Compound & Symmetry & Case & Functional & Electronic DOS in a window of about ±0.4 eV centered on the Fermi energy [states/eV per atom] \\
\hline
SnPt₅Sb & P4/mmm & - & r2SCAN+D3(BJ)-ATM & 0.353 \\
ZnScMg₂ & P4mm & neutral antisite Mg on the Zn sublattice, 32-atom supercell & MS-PBEl & 0.650 \\